Simulation summary

bond-breaking step CH3CH2I* → CH3CHI* + hydrogen adatom on molybdenum (110) with a preadsorbed C6H6 density of 1.7 nm⁻², supercell area of 1.75 nm²
functional: RPBE//rev-vdW-DF2
remark: the clean surface's value is doubtful; only an estimate, as no saddle converged; a reactant or product has no intact minimum; the clean surface's cell may differ in width; further bonds break past the saddle
transition-state energy relative to that on the clean surface, both referenced to the gas phase: 0.30 eV

the reaction Rh(hfac)(CO)2* → Rh(CO)2* + hfac* on Rh(211) precovered with 11.2 B per nm², 1.78 nm² cell, hfac: hexafluoroacetylacetonate
functional: optB88-vdW//rev-vdW-DF2
remark: the same calculation in rev-vdW-DF2 missed its lab check on clean surfaces' barriers; the surface itself rearranges; DFT didn't follow the whole path; it binds differently on the clean surface; the clean surface's value is doubtful
transition-state energy relative to that on the clean surface, both referenced to the gas phase: 0.91 eV

reaction Ir(EtCp)(cod)* → Ir(cyclo[CCH2CH2CHCHCH2CH2CH])(EtCp)* + H* on Ir(211) precovered with 5.5 H per nm², 1.82 nm² cell, cod: 1,5-cyclooctadiene
functional: RPBE//rev-vdW-DF2
remark: the barrier may be far too high, as the path may not begin at the reactant's lowest pose; the clean surface was searched harder than the layer
transition-state energy relative to that on the clean surface, both referenced to the gas phase: 2.26 eV

reaction SiH3N(CH3)2* → N(CH3)2* + SiH3* on Si-terminated C54-TiSi2(111) precovered with 3.9 (Cp) per nm², supercell area of 1.82 nm²
functional: optB88-vdW//rev-vdW-DF2
remark: the same calculation in rev-vdW-DF2 missed its lab check on clean surfaces' barriers; the layer has a lower arrangement that the search missed; the surface itself rearranges; the layer rearranges into a higher form than its reference, and a lower one may exist; getting through the layer probably has a higher barrier; it binds differently on the clean surface; the clean surface's cell may differ in width; the clean surface's value is doubtful
transition-state energy relative to that on the clean surface, both referenced to the gas phase: 1.28 eV

the reaction Co(Me-amd)2* → Co(CH3NC(CH3)NCH2)(Me-amd)* + H* on Co/Si-terminated CoSi(100) precovered with 2.6 N(CH3)2 per nm², 1.56 nm² cell, Me-amd: N,N'-dimethylacetamidinate
functional: rev-vdW-DF2
remark: this method missed its lab check on clean surfaces' barriers; the clean surface was searched harder than the layer; it binds differently on the clean surface
transition-state energy relative to that on the clean surface, both referenced to the gas phase: 2.46 eV

reaction SiH3CH3* → CH3* + SiH3* on Si-terminated CoSi2(111) precovered with 0.7 iPr-dad per nm², 1.49 nm² cell, iPr-dad: 1,4-diisopropyl-1,4-diazabutadiene
functional: rev-vdW-DF2
remark: this method missed its lab check on clean surfaces' barriers; the clean surface's cell may differ in width
transition-state energy relative to that on the clean surface, both referenced to the gas phase: 0.12 eV

dissociation of adsorbed N(CH3)2 into adsorbed CH3NCH2 and H on the C-covered, Si-terminated Mo3Si(110) surface (8.9 C nm⁻²), supercell area of 1.35 nm²
functional: r2SCAN+rVV10//rev-vdW-DF2
remark: the same calculation in rev-vdW-DF2 missed its lab check on clean surfaces' barriers; the barrier may be too high, as the path starts above the reactants' lowest state; the surface itself rearranges; the layer rearranges into a higher form than its reference, and a lower one may exist; may include a further rebuilding of the surface
transition-state energy relative to that on the clean surface, both referenced to the gas phase: -0.10 eV

reaction RuCp2* → Ru(Cp)* + (Cp)* on Al-terminated RuAl(100) precovered with 14.9 Al per nm², supercell area of 1.61 nm²
functional: optB88-vdW//rev-vdW-DF2
remark: the same calculation in rev-vdW-DF2 missed its lab check on clean surfaces' barriers; the layer is metastable; DFT didn't follow the whole path; it binds differently on the clean surface; the clean surface's value is doubtful
transition-state energy relative to that on the clean surface, both referenced to the gas phase: -1.77 eV